hfac⁻ formation by DEA to gaseous Pd(NH₂)(1,1,1,5,5,5-hexafluoropentane-2,4-dionato), with Pd(NH₂) as the neutral co-fragment, hfac: hexafluoroacetylacetonato | PBE0-D3(BJ)//ωB97X-D3(BJ) (remark: not checked against measurements) | minimum energy thermochemically required for the reaction at 0 K: -0.82 eV
amorphous In-Ga-Zn-O (In:Ga:Zn = 2:1:1), In atom (bonded to 6 O; 3.91 Å from the defect) at an O vacancy holding one H (charge -1; as H on metal; the missing O was bonded to 1 In, 1 Ga and 1 Zn; nearest metals Ga at 1.5 Å, In at 1.8 Å, Zn at 2.1 Å, In at 3.6 Å and In at 3.6 Å) | r²SCAN (remark: such values missed their lab check, which had only other elements; a learned potential made the glass; it may ionize in a larger cell; metals trap two of the electrons, and in HSE06 such forms are almost never as stable as charge +1) | indium-115 quadrupolar coupling C_Q: -106 MHz | quadrupolar asymmetry parameter ηQ: 0.61
reaction of HF with Si(OSiH₃)₂(OH)–OSiH₃ (model compound for SiO₂) that cleaves the Si–O linkage in aqueous solution, 3 further explicit waters, etchant at 1 mol/L, associative path | ωB97M-V/SMD//B3LYP-D4 (remark: this method missed its lab check) | Gibbs free energy of the reactant complex relative to the separated reactants at 25 °C: 22.9 kJ/mol
α-cristobalite SiO₂(101) slab bearing 4.9 single silanols (≡Si-OH) per square nanometer of surface, band of the Si-O stretch of OH bonded to Si (mixed with the motion of the slab's own bonds; bend of OH bonded to Si; the higher in wavenumber of 2 such; 4 modes per cell) at the reacting site before the step Ga-O-H* + HfCl4 → Ga-O-HfCl3* + HCl (earlier: GaMe3 binds at O-H and loses Me as CH4, then H2O replaces the grafted group's Me with OH, releasing CH4 (twice)), 1.6 nm² cell | rev-vdW-DF2 | average interatomic distance in the bonds that stretch: 1.638 Å
reaction Si(SiH₃)₂(OH)-SiH₃ + NH₃ (Si-Si cleavage, aqueous, Si cluster model), 3 further explicit waters, etchant at 1 mol/L, associative path | DLPNO-CCSD(T)/CBS//B3LYP-D4 plus ωB97M-V/SMD solvation (remark: this method missed its lab check; rough, as its top isn't a saddle) | maximum Gibbs energy rise from the reactants or any minimum to a later transition state at 25 °C: 130.2 kJ/mol | decadic logarithm of the Eyring–Polanyi rate per bond in s⁻¹ at 25 °C with etchant at 1 mol dm⁻³: -10.0
H₂ adsorbed on F-precovered Ru(0001) with 11.8 F atoms per nm², 1.02 nm² cell | RPBE//rev-vdW-DF2 (remark: the same calculation in rev-vdW-DF2 missed its lab check on clean surfaces; it may split as it lands; it binds differently on the clean surface) | change in adsorption energy relative to the clean surface (positive = weaker binding): 0.29 eV
gaseous Fe(CO)(NO), name: carbonyl(nitrosyl)iron | G0W0@ωB97X-D3(BJ)//ωB97X-D3(BJ) (remark: not checked against measurements; spin-contaminated) | binding energy of occupied level 7 counted down from the HOMO, degenerate levels counted once: 9.9 eV | binding energy of occupied level 8 counted down from the HOMO, degenerate levels counted once: 10.7 eV | binding energy of occupied level 9 counted down from the HOMO, degenerate levels counted once: 14.1 eV | binding energy of occupied level 10 counted down from the HOMO, degenerate levels counted once: 14.1 eV | binding energy of occupied level 11 counted down from the HOMO, degenerate levels counted once: 15.3 eV | binding energy of occupied level 12 counted down from the HOMO, degenerate levels counted once: 15.7 eV
CH₃CHOH adsorbed on O-precovered Mo(110) with 10.7 O atoms per nm², 1.12 nm² cell | rev-vdW-DF2 (remark: the layer has a lower arrangement that the search missed) | minimum adsorbate–surface C–Mo distance: 2.28 Å | minimum adsorbate–surface O–Mo distance: 2.26 Å | C–H bond length in the adsorbate: 1.10 Å | adsorbate C–C bond length: 1.51 Å | C–O bond length in the adsorbate: 1.46 Å | O–H bond length in the adsorbate: 0.99 Å
m-ZrO₂, Nb_Zr–Cl_O complex, in its lowest form at each charge | DD-r²SCAN (remark: the supercell may bias an open shell's anisotropy; not checked against measurements) | ∂E^f/∂ε_biax, (001) plane, tensile ε > 0, q = -1, EF = VBM: -237 meV/% | first derivative of the defect formation energy with respect to tensile strain, [100] uniaxial stress, q = -1, Fermi level pinned at the top of the valence band: -60 meV/%
beta-Ga₂O₃, S_O, charge +1, spin 1/2, on the O site with 3 Ga at a mean 1.91 Å, about C1 symmetry, nucleus: O with 3 Ga at 1.85 to 1.92 Å, 3.24 Å from the atom with the most spin | HSE (remark: this charge is never the stable one) | net p-electron spin within the atom's projector augmented-wave sphere: 0.023 electrons
TiSi₂ (Cmcm, orthorhombic), Cᵢ diffusion, at the highest saddle for diffusion along [001], C next to 3 Si and 1 Ti | r²SCAN (remark: rough, from a coarse k-mesh) | relaxation volume: 12.9 Å^3
formation of [Hg(SO₄)(OH)(H₂O)₂]⁻ from [Hg(SO₄)(H₂O)₅] in aqueous solution with release of 2 H₂O and one H⁺, ligand, in any protonation state: sulfate | ωB97M-V/SMD//B3LYP-D4 with 12 explicit outer waters plus a DLPNO-CCSD(T) correction found without them (remark: the same calculation in ωB97M-V/SMD missed its lab check; the method's mean absolute error on like measurements is 1.9 log units) | dissociation constant (pKa, 25 °C): 2.1
OH on CH₃C-precovered Ir(111) (5.8 CH₃C/nm²), 1.03 nm² cell | rev-vdW-DF2 | q_Bader(ads): -0.47 e | ΔΦ (after minus before adsorption): 0.12 eV | ω_max of the adsorbate (harmonic): 3594 cm^-1
adsorbate-free Ge(100) with buckled Ge-Ge dimers in a p(2×2) arrangement, O atom (bonded to C) of intact adsorbed CO, coverage 0.78 per nm² | PBEsol ΔSCF on r²SCAN+rVV10 geometries (remark: not checked against measurements; less sure, as electrons probably drifted into a level that the hole pulls down) | EB(O 1s) − EB(O 1s, O bonded to C in CO gas): -4.60 eV
Ni at the coherent Rh(111)/Ru(0001) interface, one solute atom per 0.75 nm², matched at 1:1 surface cells, rotated by 0°, Ru strained by -0.6% and -0.6% | GGA-PBEsol (remark: the same calculation in r2SCAN missed its lab check; an idealized interface, with no sites tried inside the Ru; the conductor would break within itself first) | ΔW_sep per solute atom (Rice-Wang), solute on the Rh fracture surface, negative for embrittlement: -0.03 eV
S substituting for Ni at the coincidence interface of Si-terminated NiSi₂(111) with Si-terminated 3C-SiC(111), one solute atom per 1.13 nm², matched at 9:13 surface cells, rotated by 13.9°, SiC strained by 2.9% and 2.9% | r²SCAN (remark: not checked against measurements; an idealized interface, with no sites tried inside the SiC; the solute relaxes over 1 Å off that site) | energy of the solute at its most stable segregation site minus that on a substitutional site in bulk NiSi₂: -2.07 eV
NbN (Fm3̄m, cubic), under a constant hydrostatic pressure of 8 GPa, in shear on (110) along [1-10], other stresses relaxed, stress and strain counted from the hydrostatic state | RPBE (remark: in r2SCAN the structure is unstable, or nearly so, even before it's strained) | τ_true(γ = 1.4%): 3.93 GPa | τ_true(γ = 3.5%): 9.20 GPa | τ_true(γ = 7%): 16.9 GPa | τ_true(γ = 10.5%): 22.6 GPa | τ_true(γ = 14%): 25.5 GPa | τ_true(γ = 17.5%): 26.5 GPa
In-Zn-O in the amorphous phase (In:Zn at. ratio 1:3), Zn atom (with a share of the trapped electrons; neighbours O at 1.95 and 1.96 Å; nearest metal In at 2.72 Å; 1.53 Å from the defect) at an O vacancy with one H 3.5 Å away (charge -1; as H on metal; the missing O was bonded to 1 In and 3 Zn; the metals nearest to the vacant site are Zn at 1.5 Å, Zn at 2.0 Å, Zn at 2.1 Å, In at 2.1 Å and In at 3.5 Å) | r²SCAN (remark: a learned potential made the glass; it may ionize in a larger cell; metals trap two of the electrons, and in HSE06 such forms are almost never as stable as charge +1) | ns(defect) − ns(no defect) within the same atom's sphere: 0.09
Ga-Zn-O in the amorphous phase (Ga:Zn at. ratio 1:1), Ga atom (with a share of the trapped electrons; neighbours O at 1.85, 1.87 and 1.94 Å; nearest metal Ga at 2.59 Å; 3.73 Å from the defect) at interstitial H (charge -1; as a hydroxyl; nearest metals Zn at 2.2 Å, Zn at 2.4 Å, Ga at 2.5 Å, Ga at 3.0 Å and Ga at 3.0 Å) | r²SCAN (remark: not checked against measurements; a learned potential made the glass; metals trap two of the electrons; includes a lasting rearrangement of the glass; without the cell's charged background, about 0.2 eV higher per unit of positive charge; with the core hole its sign may differ) | initial-state gallium 1s core-electron binding energy minus its mean value in the film without defects: 0.16 eV | change in the atom's initial-state Ga 1s binding energy on introducing the defect: 0.36 eV
ScF3(100) at its sixfold site, top Sc atom (originally bonded to 6 F) carrying 3 OCH3 (the surface has 3 F fewer), 1.62 nm² cell | r²SCAN+rVV10 | Bader net atomic charge (NAC) of Sc: 2.21 e | summed ligand Bader charge: -2.00 e | displacement of the Sc atom away from the surface: -0.30 Å | minimum bond length of the Sc atom to the surface: 2.04 Å | number of surface bonds retained by the Sc atom: 3
amorphous In-Ga-Zn oxide (In:Ga:Zn = 1:2:1), O atom (bonded to 3 In and 1 Ga; 3.41 Å from the defect) at an O vacancy (charge +2; the missing O was bonded to 1 In and 2 Zn; nearest metals Zn at 2.0 Å, In at 2.0 Å, Zn at 2.1 Å, Ga at 3.5 Å and In at 3.7 Å) | r²SCAN (remark: such values missed their lab check; a learned potential made the glass; includes a lasting rearrangement of the glass; the sign means little, as η is near 1) | ¹⁷O quadrupole coupling constant (C_Q): 2.20 MHz | quadrupolar asymmetry parameter ηQ: 1
Si₃H₈* ⟶ SiH₃SiH₂* + SiH₃* on Ni/Si-terminated NiSi(111) with a CO areal density of 8.6 per nm², 1.16 nm² cell | harmonic transition-state theory on RPBE//rev-vdW-DF2 (remark: the barrier may be too high, as the path starts above the reactants' lowest state; the surface itself rearranges; the layer rearranges into a higher form than its reference, and a lower one may exist) | log10(sr) at 300 °C, with sr the reactive sticking coefficient without blocking by the layer: -46.2
gaseous Ti(CH3CH(CH3)O)3(NH2NH) | ωB97X-D3(BJ) | electric dipole magnitude: 2.18 D
antiparallel MgI₂ homobilayer with the stacking sequence AbC AcB, sites lettered from the bottom, anions in capitals | HSE06 on r²SCAN+rVV10 geometries (remark: not checked against measurements) | valence-band maximum (VBM) at Γ vs. vacuum above the slab: -7.030 eV | contribution of layer 1 from the bottom to the valence band maximum: 53 % | contribution of layer 2 from the bottom to the valence band maximum: 47 % | conduction band edge at M with respect to the vacuum level above the slab: -2.542 eV | layer 1 character of the conduction-band minimum (bottom layer = 1): 40 % | layer 2 character of the conduction-band minimum (bottom layer = 1): 60 %
SiH₃CH₃ on NiSi₂(111) with Si termination and an Ni precoverage of 15.6 per nm², 1.15 nm² cell | rev-vdW-DF2 | minimum adsorbate–surface Si–Ni distance: 2.41 Å | shortest Si(adsorbate)–Si(surface) bond length: 2.74 Å | minimum adsorbate–surface H–Ni distance: 1.54 Å | C–H bond length in the adsorbate: 1.10 Å | C–Si bond length in the adsorbate: 1.90 Å | longest Si-H bond length in the adsorbate: 1.74 Å
HfO₂ (Pca2₁, orthorhombic), Zr_Hf–C_O complex, charge +1, spin 1/2, on the O site with 4 Hf at a mean 2.18 Å, about C1 symmetry, nucleus: C with 1 O at 1.43 Å, 3 Hf at 2.22 to 2.52 Å and 1 Zr at 2.25 Å, part of the defect and with the most spin | HSE (remark: the electron may be partly the host's own) | ¹³C isotropic hyperfine parameter a_iso: 55.1 MHz | dipolar ¹³C hyperfine coupling constant T (A∥ = a_iso + 2T): 62.9 MHz | atomic spin population (Voronoi partitioning): 0.646 electrons | l = 0 projected spin population in the atom's PAW sphere: 0.019 electrons | net p-electron spin within the atom's projector augmented-wave sphere: 0.338 electrons
hydroxylated anatase TiO₂(001) at a terminal OH coverage of 4.7 nm⁻², F atom (in F2HOTi; bonded to Ti; accepting an H bond from O; one of 2 alike) of the adsorbed product of the step O-TiF3* + H2O → O-TiF2(OH)* + HF (earlier: TiF4 binds at O-H and loses F as HF), coverage 0.78 per nm² | r²SCAN ΔSCF on r²SCAN+rVV10 geometries (remark: its lab check passed, but had no case like this; the real surface's full reconstruction is left out; the product may have lower forms) | F 1s binding energy (referenced to the vacuum level of the adsorbate-free surface, calibrated to one measured line): 690.02 eV
amorphous In-Ga-Zn oxide (In:Ga:Zn = 5:1:6), O atom (bonded to 3 In and 1 Zn; 3.97 Å from the defect) at interstitial H (charge -1; as H on metal; nearest metals Zn at 1.6 Å, Zn at 1.7 Å, In at 3.1 Å, In at 3.4 Å and Zn at 3.4 Å) | LAK on r²SCAN geometries (remark: such values missed their lab check; a learned potential made the glass; usually not the lowest form at this charge; includes a lasting rearrangement of the glass) | ¹⁷O quadrupole coupling constant (C_Q): 3.52 MHz
solid Cr(C10H12O2)(CO)3 (C10H12O2 has SMILES CC1(c2ccccc2)OCCO1), molecular crystal, space group P-1, 2 formula units per primitive cell | r²SCAN+rVV10//rev-vdW-DF2 (remark: the same calculation in rev-vdW-DF2 missed its lab check on differences between like compounds) | sublimation energy excluding zero-point and thermal contributions: 129.8 kJ/mol | Δ_subH at 298 K: 123.5 kJ/mol
O on N's site beside O on N's site in free-standing monolayer h-BN | r²SCAN+rVV10+SOC (remark: the conduction band edge is a weakly bound state; such values missed their lab check) | (+2/+1) double donor level below the conduction band: 4.89 eV | donor ionization energy (+1/0): 3.24 eV | (0/-1) acceptor level below the conduction band: 0.30 eV
P42/nmc tetragonal HfO₂, Y on 6.25% of cation sites, compensating O vacancies on 1.56% of O sites, clamped to the polar phase's (001) plane at 0% biaxial strain, in its own lowest orientation, one quasi-random Hf30Y2O63 cell | r²SCAN+rVV10 (remark: not checked against measurements; the tetragonal cell is distorted, and is tetragonal only on average) | calculated Eg (counting any defect levels): 4.90 eV
(100) HfF₄, ligand transfer F* + HBr → Br* + HF, which hands Br to a top Hf atom (originally bonded to 6 F), 1.52 nm² cell | rev-vdW-DF2//r²SCAN+rVV10 (remark: not checked against measurements) | ΔE of the deepest bound state found vs. the separated reactants: -0.52 eV | energy of the separated products relative to the most strongly bound state found: 0.80 eV